DFT-r2SCAN run on cubic titanium nitride (Fm-3m, no. 225), under isotropic tensile stress (remark: run without spin, though a magnetic state lies lower at the highest stress) finished: distance between the Ti-N neighbours that the load stretches most (at 0% mean linear strain) = 2.116 Å, distance between the Ti-N neighbours that the load stretches most (at 0.8% mean linear strain) = 2.133 Å, distance between the Ti-N neighbours that the load stretches most (at 2% mean linear strain) = 2.158 Å, distance between the Ti-N neighbours that the load stretches most (at 4% mean linear strain) = 2.200 Å